{"compound": "Al₄Au₃NiLa₂", "space_group": "P4̄m2", "method": "r2SCAN", "field gradient Vzz (La) [×10²¹ V/m²]": 6.04, "field gradient's asymmetry (La)": 0.01, "quadrupole coupling size (La) [MHz]": 30.1, "highest NQR line (La) [MHz]": 6.45, "field gradient Vzz (Ni) [×10²¹ V/m²]": -0.49, "field gradient's asymmetry (Ni)": 0.00}